1. RbZr3C2O2 (space group P3m1): DFT (PBEsol) formation energy -1.76 eV per atom
2. lanthanum oxysulfate (space group C2/c): r²SCAN+D4 formation energy -3.01 eV per atom
3. SrIrH7 (space group P21/m): r²SCAN+rVV10 formation energy -0.45 eV per atom
4. La2Cd3Sn (space group P3m1): DFT (PBEsol) phonon-limited resistivity at 300 K 53.1 μΩ cm
5. ZnBPO5 (space group P1): a learned potential, on a structure that the potential relaxed and DFT didn't volume by a learned potential, on a structure that it relaxed and DFT didn't 12.52 Å³ per atom, formation energy by a learned potential, on a structure that it relaxed and DFT didn't -2.390 eV per atom, energy above rivals by a learned potential, on a structure that it relaxed and DFT didn't 82 meV per atom
6. Ba4AgPbP (space group P4/mmm): PBEsol with the coupling to phonons Sommerfeld coefficient γ 13.40 mJ/(mol K²)
7. BaZrSe2 (space group P4/mmm): DFT (r2SCAN) least plasma energy over polarisations 1.00 eV, share of sunlight that a flat surface absorbs 68 %, plasmonic quality −ε1/ε2 at 633 nm 0.00, reflectance at 633 nm 30 %, transmittance of daylight through a film 10 nm thick 72 %, contrast of the reflectance between polarisations at 633 nm 15 points
8. Zr4Be3Si4B (space group P-6m2): a learned potential, on a structure that the potential relaxed and DFT didn't volume by a learned potential, on a structure that it relaxed and DFT didn't 13.93 Å³ per atom, formation energy by a learned potential, on a structure that it relaxed and DFT didn't -0.725 eV per atom, energy above rivals by a learned potential, on a structure that it relaxed and DFT didn't 67 meV per atom
9. AlOI (space group Pmmn): hybrid DFT (HSE06) calculated band gap 3.11 eV
10. Li3UF6 (space group P4mm): r²SCAN+U calculated band gap 1.66 eV
11. omeiite (OsAs2) (space group Pnnm): DFT (r2SCAN) density 11.04 g/cm³, energy above competing phases -184 meV/atom, cohesive energy 4.90 eV/atom; vs experiment: density 11.191 g/cm³ (loellingite)
12. CICl3 (space group R3m): r²SCAN+D4 formation energy -0.06 eV per atom
13. Y2Ni2Ga7Ge (space group I4mm): DFT (r2SCAN) volume 17.3 Å³ per atom
14. Ca3Pt4In4 (space group I-43m): DFT (r2SCAN) formation energy -0.72 eV per atom
15. KPd3Bi4 (space group P-3m1): DFT (PBEsol) phonon-limited resistivity at 300 K 33.8 μΩ cm
16. monoclinic germanium arsenide: r²SCAN+rVV10 magnetic moment 0.00 μB per atom